{"formula": "Cr2Rh2C(10-11)", "sg": "R-3m", "case": "slab thickness = 4.7 Å", "xc": "DFT-r2SCAN", "remark": "doubtful", "D(E) averaged from about 0.2 eV below to about 0.2 eV above E_F [states/eV per atom]": 0.894, "spin polarization P close to the Fermi level [%]": 15.76, "maximum spin magnetic moment on a single atom [μ_B]": 2.370}
{"formula": "Pd6SiSb2(10-10)", "sg": "P-62m", "case": "slab thickness = 18.1 Å", "xc": "DFT-r2SCAN", "D(E) averaged from about 0.2 eV below to about 0.2 eV above E_F [states/eV per atom]": 0.312}
{"formula": "Mg3WRh4", "sg": "I4/mmm", "xc": "WC", "D(E) averaged from about 0.2 eV below to about 0.2 eV above E_F [states/eV per atom]": 0.323}
{"formula": "NdCo2P2", "sg": "I4/mmm", "case": "(100) surface, 7.6 Å film", "xc": "DFT-PBEsol", "D(E) averaged from about 0.2 eV below to about 0.2 eV above E_F [states/eV per atom]": 1.460, "spin polarization P close to the Fermi level [%]": 65.02, "maximum spin magnetic moment on a single atom [μ_B]": 3.185}
{"formula": "NbCoAl(010)", "sg": "Pnma", "case": "slab thickness = 3.9 Å", "xc": "HSEsol", "D(E) averaged from about 0.2 eV below to about 0.2 eV above E_F [states/eV per atom]": 0.397}
{"formula": "YAuSi(001)", "sg": "Pnma", "case": "slab thickness = 3.9 Å", "xc": "DFT-HSE06", "remark": "doubtful", "D(E) averaged from about 0.2 eV below to about 0.2 eV above E_F [states/eV per atom]": 0.434}
{"formula": "AgCd", "sg": "Pm-3m", "case": "(110) surface, 14.1 Å film", "xc": "DFT-r2SCAN", "remark": "doubtful", "D(E) averaged from about 0.2 eV below to about 0.2 eV above E_F [states/eV per atom]": 0.287}
{"formula": "rock-salt InSe(001)", "sg": "Fm-3m", "case": "slab thickness = 17.4 Å", "xc": "vdW-DF-cx", "D(E) averaged from about 0.2 eV below to about 0.2 eV above E_F [states/eV per atom]": 0.440}
{"formula": "RhNi3Al4(110)", "sg": "P4/mmm", "case": "slab thickness = 4.1 Å", "xc": "HSEsol", "remark": "doubtful", "D(E) averaged from about 0.2 eV below to about 0.2 eV above E_F [states/eV per atom]": 0.486}
{"formula": "RuZn2Si", "case": "(10-10) film, approximately 10 Å thick, indexed in the unit cell of the ordered structure", "xc": "DFT-PBEsol", "remark": "doubtful", "D(E) averaged from about 0.2 eV below to about 0.2 eV above E_F [states/eV per atom]": 0.435}
{"formula": "V2Pd5", "sg": "C2/c", "case": "(001) surface, 10.4 Å film", "xc": "DFT-PBEsol", "D(E) averaged from about 0.2 eV below to about 0.2 eV above E_F [states/eV per atom]": 1.046, "spin polarization P close to the Fermi level [%]": 13.86, "maximum spin magnetic moment on a single atom [μ_B]": 1.253}
{"formula": "CoNiInSb", "sg": "P21", "case": "(100) surface, 4.9 Å film", "xc": "HSE12s", "D(E) averaged from about 0.2 eV below to about 0.2 eV above E_F [states/eV per atom]": 0.381, "spin polarization P close to the Fermi level [%]": 35.14, "maximum spin magnetic moment on a single atom [μ_B]": 2.121}
{"formula": "CrNi5(110)", "sg": "P4/mmm", "case": "slab thickness = 6.9 Å", "xc": "TM", "remark": "doubtful", "D(E) averaged from about 0.2 eV below to about 0.2 eV above E_F [states/eV per atom]": 1.425, "spin polarization P close to the Fermi level [%]": -53.12, "maximum spin magnetic moment on a single atom [μ_B]": 2.239}
{"formula": "Nb5VW4(101)", "sg": "P4/mmm", "case": "slab thickness = 6.3 Å", "xc": "HISS", "D(E) averaged from about 0.2 eV below to about 0.2 eV above E_F [states/eV per atom]": 0.683}
{"formula": "HfNb2CN2(110)", "sg": "I4mm", "case": "slab thickness = 11.1 Å", "xc": "HISS", "D(E) averaged from about 0.2 eV below to about 0.2 eV above E_F [states/eV per atom]": 0.188}
{"formula": "Ti4MnSe8(001)", "sg": "F-43m", "case": "slab thickness = 10.4 Å", "xc": "DFT-r2SCAN", "D(E) averaged from about 0.2 eV below to about 0.2 eV above E_F [states/eV per atom]": 0.334, "spin polarization P close to the Fermi level [%]": 89.21, "maximum spin magnetic moment on a single atom [μ_B]": 4.375}
{"formula": "MgScZr2(110)", "sg": "P4mm", "case": "slab thickness = 4.5 Å", "xc": "rev-vdW-DF2", "D(E) averaged from about 0.2 eV below to about 0.2 eV above E_F [states/eV per atom]": 1.379}
{"formula": "Nb2CrRu", "sg": "P4/mmm", "xc": "DFT-PBEsol", "D(E) averaged from about 0.2 eV below to about 0.2 eV above E_F [states/eV per atom]": 0.464, "Fermi velocity averaged over the Fermi surface [10⁵ m/s]": 3.722, "G_VRH [GPa]": 89.62, "VRH Young's modulus [GPa]": 239.6, "second-order elastic constant C11 [GPa]": 426.3, "second-order elastic constant C12 [GPa]": 150.5}
{"formula": "TaV2N(001)", "sg": "C2/m", "case": "slab thickness = 8.4 Å", "xc": "DFT-r2SCAN", "remark": "doubtful", "D(E) averaged from about 0.2 eV below to about 0.2 eV above E_F [states/eV per atom]": 0.568, "spin polarization P close to the Fermi level [%]": -4.93, "maximum spin magnetic moment on a single atom [μ_B]": 2.183}
{"formula": "Ca2MgPd2(100)", "sg": "Immm", "case": "slab thickness = 10.8 Å", "xc": "DFT-HSE06", "D(E) averaged from about 0.2 eV below to about 0.2 eV above E_F [states/eV per atom]": 0.352}
{"formula": "Sc2ZrAl6", "sg": "P6/mmm", "xc": "r²SCAN+rVV10", "D(E) averaged from about 0.2 eV below to about 0.2 eV above E_F [states/eV per atom]": 0.307}
{"formula": "La3P2(11-20)", "sg": "R-3m", "case": "slab thickness = 8.3 Å", "xc": "WC", "D(E) averaged from about 0.2 eV below to about 0.2 eV above E_F [states/eV per atom]": 1.004}
{"formula": "La2H5(110)", "sg": "I41/amd", "case": "slab thickness = 3.9 Å", "xc": "DFT-r2SCAN", "D(E) averaged from about 0.2 eV below to about 0.2 eV above E_F [states/eV per atom]": 0.196}
{"formula": "rutile MoO2", "sg": "P42/mnm", "xc": "vdW-DF2", "D(E) averaged from about 0.2 eV below to about 0.2 eV above E_F [states/eV per atom]": 0.358, "spin polarization P close to the Fermi level [%]": 40.15, "maximum spin magnetic moment on a single atom [μ_B]": 1.754}
{"formula": "Ti2Pt3Cu3(10-10)", "sg": "R32", "case": "slab thickness = 10.1 Å", "xc": "DFT-r2SCAN", "D(E) averaged from about 0.2 eV below to about 0.2 eV above E_F [states/eV per atom]": 0.586}
{"formula": "Ni7Al3", "sg": "C2/m", "xc": "DFT-PBEsol", "D(E) averaged from about 0.2 eV below to about 0.2 eV above E_F [states/eV per atom]": 0.736, "G_VRH [GPa]": 82.45, "VRH Young's modulus [GPa]": 216.9, "ν_VRH": 0.316, "polycrystalline longitudinal sound velocity [km s⁻¹]": 6.440, "v_t (polycrystal) [km s⁻¹]": 3.343}
{"formula": "ZrNiGe(10-10)", "sg": "P63mc", "case": "slab thickness = 7.1 Å", "xc": "DFT-PBEsol", "D(E) averaged from about 0.2 eV below to about 0.2 eV above E_F [states/eV per atom]": 0.782}
{"formula": "Bi2SbTe", "sg": "R-3m", "xc": "SOGGA", "D(E) averaged from about 0.2 eV below to about 0.2 eV above E_F [states/eV per atom]": 0.648, "Fermi velocity averaged over the Fermi surface [10⁵ m/s]": 10.08}
{"formula": "FeCo7", "sg": "P-6m2", "xc": "DFT-r2SCAN", "D(E) averaged from about 0.2 eV below to about 0.2 eV above E_F [states/eV per atom]": 0.738, "spin polarization P close to the Fermi level [%]": -66.16, "maximum spin magnetic moment on a single atom [μ_B]": 2.811}
{"formula": "Mg6Si2N", "sg": "Fm-3m", "case": "(111) surface, 4.9 Å film", "xc": "DFT-HSE06", "remark": "doubtful", "D(E) averaged from about 0.2 eV below to about 0.2 eV above E_F [states/eV per atom]": 0.321}
{"formula": "V3Mo3Sb2(10-10)", "sg": "R32", "case": "slab thickness = 6.1 Å", "xc": "r²SCAN+SOC", "D(E) averaged from about 0.2 eV below to about 0.2 eV above E_F [states/eV per atom]": 0.794}
{"formula": "YMn2Si2(100)", "sg": "I4/mmm", "case": "slab thickness = 3.8 Å", "xc": "HSE12", "D(E) averaged from about 0.2 eV below to about 0.2 eV above E_F [states/eV per atom]": 0.353, "maximum spin magnetic moment on a single atom [μ_B]": 3.962}